Computed values

formula; space group; functional; ρλ along the worst axis [×10⁻¹⁶ Ω m²]
RuCu5Zn6; Immm; r2SCAN; 20.1
MgCo4B4; Cmme; r2SCAN; 60.0
LaY2As3; Immm; r²SCAN+rVV10; 156
Cr2FeB2; P4/mbm; r2SCAN; 14.5
Ni2Ta9Se6; P-62m; r2SCAN; 208
Mg6In2Ga; P-62m; r2SCAN; 24.8
Sr2MnReN4; Pmmn; r2SCAN; 198
La3ScAl8; R3m; r2SCAN; 22.9